Relaxed structures from a DFT study of NO adsorbed on Ru(0001) precovered with 5.9 CH3 per nm²

They can include metastable forms and reference structures, such as a clean host or a free molecule. Learned potentials proposed many of the starting structures, and made any amorphous part.

A slab (C6H18NORu64), relaxed in rev-vdW-DF2 with the first 32 atoms held:
90
Lattice="10.8425 0 0 -5.4212 9.3898 0 0 0 22.5" pbc="T T F"
Ru 0 1.565 6
Ru 2.711 1.565 6
Ru 5.421 1.565 6
Ru 8.132 1.565 6
Ru -1.355 3.912 6
Ru 1.355 3.912 6
Ru 4.066 3.912 6
Ru 6.777 3.912 6
Ru -2.711 6.26 6
Ru 0 6.26 6
Ru 2.711 6.26 6
Ru 5.421 6.26 6
Ru -4.066 8.607 6
Ru -1.355 8.607 6
Ru 1.355 8.607 6
Ru 4.066 8.607 6
Ru 1.355 0.783 8.138
Ru 4.066 0.783 8.138
Ru 6.777 0.783 8.138
Ru 9.487 0.783 8.138
Ru 0 3.13 8.138
Ru 2.711 3.13 8.138
Ru 5.421 3.13 8.138
Ru 8.132 3.13 8.138
Ru -1.355 5.477 8.138
Ru 1.355 5.477 8.138
Ru 4.066 5.477 8.138
Ru 6.777 5.477 8.138
Ru -2.711 7.825 8.138
Ru 0 7.825 8.138
Ru 2.711 7.825 8.138
Ru 5.421 7.825 8.138
Ru 4.071 3.91 10.238
Ru -0.007 6.261 10.242
Ru 0.004 1.569 10.264
Ru 2.726 1.582 10.281
Ru 5.419 1.581 10.287
Ru 8.144 1.565 10.269
Ru -1.348 3.904 10.286
Ru 1.371 3.899 10.276
Ru 6.765 3.905 10.294
Ru -2.697 6.243 10.255
Ru 2.728 6.232 10.269
Ru 5.415 6.246 10.252
Ru -4.062 8.608 10.255
Ru -1.341 8.601 10.256
Ru 1.355 8.603 10.26
Ru 4.077 8.611 10.257
Ru 1.381 0.738 12.316
Ru 4.043 0.724 12.335
Ru 6.804 0.732 12.312
Ru 9.463 0.748 12.331
Ru 0.035 3.125 12.348
Ru 8.097 3.141 12.35
Ru -1.328 5.493 12.34
Ru 1.31 5.527 12.32
Ru 6.785 5.527 12.328
Ru -0.001 7.79 12.329
Ru 5.413 7.8 12.317
Ru -2.7 7.864 12.299
Ru 2.722 7.852 12.308
Ru 4.111 5.514 12.447
Ru 2.624 3.125 12.473
Ru 5.502 3.103 12.478
N 4.049 3.838 13.72
C -0.033 6.326 14.068
C 5.426 6.445 14.091
C -2.678 9.278 14.062
C 2.756 9.304 14.056
H 7.918 3.018 14.305
H 0.201 3.101 14.293
C 1.359 3.116 14.26
C 6.763 3.053 14.267
H 6.397 5.966 14.405
H 5.554 7.544 14.354
H 1.817 0.353 14.475
H 7.276 0.378 14.515
H 3.612 0.468 14.479
H 9.07 0.469 14.46
H -0.924 5.792 14.492
H 0.87 5.864 14.527
H -0.077 7.372 14.475
H -2.622 8.261 14.521
H 2.82 8.272 14.488
H 6.462 2.167 14.844
H 6.5 3.944 14.85
H 1.633 4.019 14.821
H 4.655 6.068 14.782
H 1.633 2.247 14.872
O 4.042 3.885 14.96

A slab (C6H18NORu64), relaxed in rev-vdW-DF2 with the first 32 atoms held:
90
Lattice="10.8425 0 0 -5.4212 9.3898 0 0 0 22.5" pbc="T T F"
Ru 0 1.565 6
Ru 2.711 1.565 6
Ru 5.421 1.565 6
Ru 8.132 1.565 6
Ru -1.355 3.912 6
Ru 1.355 3.912 6
Ru 4.066 3.912 6
Ru 6.777 3.912 6
Ru -2.711 6.26 6
Ru 0 6.26 6
Ru 2.711 6.26 6
Ru 5.421 6.26 6
Ru -4.066 8.607 6
Ru -1.355 8.607 6
Ru 1.355 8.607 6
Ru 4.066 8.607 6
Ru 1.355 0.783 8.138
Ru 4.066 0.783 8.138
Ru 6.777 0.783 8.138
Ru 9.487 0.783 8.138
Ru 0 3.13 8.138
Ru 2.711 3.13 8.138
Ru 5.421 3.13 8.138
Ru 8.132 3.13 8.138
Ru -1.355 5.477 8.138
Ru 1.355 5.477 8.138
Ru 4.066 5.477 8.138
Ru 6.777 5.477 8.138
Ru -2.711 7.825 8.138
Ru 0 7.825 8.138
Ru 2.711 7.825 8.138
Ru 5.421 7.825 8.138
Ru 8.139 1.564 10.248
Ru -2.694 6.261 10.246
Ru -0.007 1.554 10.265
Ru 2.733 1.566 10.278
Ru 5.406 1.562 10.264
Ru -1.35 3.914 10.267
Ru 1.365 3.902 10.272
Ru 4.075 3.915 10.25
Ru 6.772 3.91 10.273
Ru 2.726 6.241 10.265
Ru -0.003 6.25 10.271
Ru 5.418 6.262 10.269
Ru -4.059 8.598 10.27
Ru -1.354 8.605 10.263
Ru 1.352 8.606 10.259
Ru 4.084 8.604 10.262
Ru 1.359 0.801 12.318
Ru 6.795 0.826 12.329
Ru 9.441 0.788 12.335
Ru 0.027 3.13 12.329
Ru 8.114 3.096 12.339
Ru -1.384 5.474 12.347
Ru 1.332 5.527 12.331
Ru 6.815 5.493 12.336
Ru -2.706 7.783 12.333
Ru 0.029 7.806 12.319
Ru 2.688 7.788 12.315
Ru 4.091 0.723 12.382
Ru 2.645 3.088 12.429
Ru 5.428 3.119 12.368
Ru 4.078 5.497 12.385
Ru 5.39 7.815 12.377
N 4.081 3.923 13.649
C 8.112 1.572 14.067
C 1.321 2.341 14.078
C -2.684 6.224 14.055
C 1.367 7.017 14.059
H 1.202 1.24 14.34
H 0.317 2.812 14.347
C 4.161 0.585 14.526
H 7.229 1.061 14.522
H 9.022 1.059 14.477
H 8.118 2.606 14.501
H -1.796 5.7 14.498
H 7.257 5.725 14.495
H 1.385 5.979 14.488
H -2.669 7.265 14.469
H 0.472 7.517 14.504
H 2.263 7.53 14.489
C 5.183 7.737 14.526
H 2.022 2.735 14.832
H 5.039 0.036 14.9
H 3.259 0.085 14.913
H 4.202 1.607 14.932
O 4.113 4.02 14.889
H 4.914 6.728 14.882
H 4.425 8.442 14.899
H 6.151 8.017 14.969

A slab (C6H18NORu64), relaxed in rev-vdW-DF2 with the first 32 atoms held:
90
Lattice="10.8425 0 0 -5.4212 9.3898 0 0 0 22.5" pbc="T T F"
Ru 0 1.565 6
Ru 2.711 1.565 6
Ru 5.421 1.565 6
Ru 8.132 1.565 6
Ru -1.355 3.912 6
Ru 1.355 3.912 6
Ru 4.066 3.912 6
Ru 6.777 3.912 6
Ru -2.711 6.26 6
Ru 0 6.26 6
Ru 2.711 6.26 6
Ru 5.421 6.26 6
Ru -4.066 8.607 6
Ru -1.355 8.607 6
Ru 1.355 8.607 6
Ru 4.066 8.607 6
Ru 1.355 0.783 8.138
Ru 4.066 0.783 8.138
Ru 6.777 0.783 8.138
Ru 9.487 0.783 8.138
Ru 0 3.13 8.138
Ru 2.711 3.13 8.138
Ru 5.421 3.13 8.138
Ru 8.132 3.13 8.138
Ru -1.355 5.477 8.138
Ru 1.355 5.477 8.138
Ru 4.066 5.477 8.138
Ru 6.777 5.477 8.138
Ru -2.711 7.825 8.138
Ru 0 7.825 8.138
Ru 2.711 7.825 8.138
Ru 5.421 7.825 8.138
Ru 6.788 3.912 10.245
Ru 2.731 6.246 10.225
Ru -4.053 8.605 10.248
Ru 0.009 1.563 10.267
Ru 2.709 1.567 10.273
Ru 5.421 1.557 10.267
Ru 8.14 1.573 10.262
Ru -1.357 3.9 10.262
Ru 1.365 3.919 10.257
Ru 4.053 3.918 10.273
Ru -2.702 6.266 10.27
Ru 0.025 6.273 10.277
Ru 5.413 6.258 10.265
Ru -1.343 8.602 10.287
Ru 1.357 8.586 10.277
Ru 4.065 8.591 10.275
Ru 1.337 0.737 12.325
Ru 4.04 0.811 12.336
Ru 6.799 0.756 12.32
Ru 9.463 0.768 12.32
Ru 0.014 3.15 12.324
Ru 5.456 3.18 12.317
Ru 8.103 3.151 12.338
Ru 6.76 5.444 12.336
Ru -1.313 5.47 12.314
Ru -2.739 7.846 12.34
Ru 5.472 7.822 12.338
Ru 2.752 3.06 12.363
Ru 1.311 5.431 12.42
Ru 4.081 5.474 12.373
Ru -0.054 7.854 12.397
Ru 2.717 7.889 12.421
N 2.738 6.238 13.668
C 8.152 0.01 14.072
C 6.843 3.93 14.07
C 0.028 4.655 14.067
C -4.104 8.566 14.076
H 7.245 0.646 14.341
H 9.046 0.67 14.334
C 3.32 2.196 14.265
H -0.099 3.544 14.316
H -0.975 5.122 14.338
H 3.845 1.195 14.382
H 7.775 3.415 14.445
H 1.276 0.21 14.499
H 6.87 4.96 14.51
C -0.217 7.929 14.537
H 5.851 8.028 14.501
H -3.206 8.074 14.522
H 5.99 3.405 14.553
H 2.368 2.066 14.806
H 3.947 2.912 14.816
H 0.729 5.027 14.832
H 2.741 8.597 14.826
O 2.798 6.205 14.911
H -1.117 7.416 14.909
H 0.669 7.414 14.942
H -0.227 8.96 14.923

A slab (C6H18NORu64), relaxed in rev-vdW-DF2 with the first 32 atoms held:
90
Lattice="10.8425 0 0 -5.4212 9.3898 0 0 0 22.5" pbc="T T F"
Ru 0 1.565 6
Ru 2.711 1.565 6
Ru 5.421 1.565 6
Ru 8.132 1.565 6
Ru -1.355 3.912 6
Ru 1.355 3.912 6
Ru 4.066 3.912 6
Ru 6.777 3.912 6
Ru -2.711 6.26 6
Ru 0 6.26 6
Ru 2.711 6.26 6
Ru 5.421 6.26 6
Ru -4.066 8.607 6
Ru -1.355 8.607 6
Ru 1.355 8.607 6
Ru 4.066 8.607 6
Ru 1.355 0.783 8.138
Ru 4.066 0.783 8.138
Ru 6.777 0.783 8.138
Ru 9.487 0.783 8.138
Ru 0 3.13 8.138
Ru 2.711 3.13 8.138
Ru 5.421 3.13 8.138
Ru 8.132 3.13 8.138
Ru -1.355 5.477 8.138
Ru 1.355 5.477 8.138
Ru 4.066 5.477 8.138
Ru 6.777 5.477 8.138
Ru -2.711 7.825 8.138
Ru 0 7.825 8.138
Ru 2.711 7.825 8.138
Ru 5.421 7.825 8.138
Ru 6.782 3.898 10.245
Ru 0.008 1.562 10.255
Ru 2.711 1.554 10.251
Ru 5.42 1.574 10.274
Ru 8.137 1.566 10.267
Ru -1.361 3.931 10.269
Ru 1.355 3.909 10.26
Ru 4.087 3.905 10.267
Ru -2.699 6.244 10.278
Ru 0.003 6.259 10.261
Ru 2.709 6.271 10.267
Ru 5.433 6.251 10.268
Ru -4.053 8.619 10.271
Ru -1.352 8.605 10.271
Ru 1.371 8.587 10.264
Ru 4.06 8.602 10.268
Ru 6.748 0.745 12.32
Ru 1.338 0.818 12.345
Ru 4.099 0.784 12.343
Ru 9.51 0.813 12.333
Ru -0.032 3.096 12.339
Ru 2.737 3.161 12.328
Ru 1.385 5.453 12.318
Ru 4.009 5.46 12.322
Ru -2.731 7.802 12.331
Ru 5.439 7.803 12.31
Ru -0.005 7.864 12.326
Ru 5.398 3.119 12.387
Ru 8.141 3.126 12.37
Ru -1.287 5.489 12.389
Ru 6.777 5.545 12.425
Ru 2.744 7.844 12.384
N 6.769 3.889 13.649
C 5.39 0.031 14.047
C 2.729 4.654 14.047
C 0.012 1.572 14.067
C -4.073 7.065 14.081
H -3.166 7.704 14.345
H 0.938 1.053 14.449
H 5.882 7.715 14.357
H 4.488 0.549 14.474
H 6.274 0.564 14.483
H 9.986 1.035 14.519
H 0.017 2.587 14.534
H 2.722 3.611 14.466
H 3.631 5.142 14.495
H 1.843 5.178 14.482
C -1.133 5.448 14.534
C 2.858 7.921 14.53
H -0.028 8.392 14.486
H 6.777 6.254 14.828
O 6.699 3.81 14.889
H -2.002 4.901 14.93
H -0.222 4.95 14.901
H -1.142 6.472 14.941
H 1.964 7.421 14.937
H 3.746 7.401 14.917
H 2.873 8.954 14.908
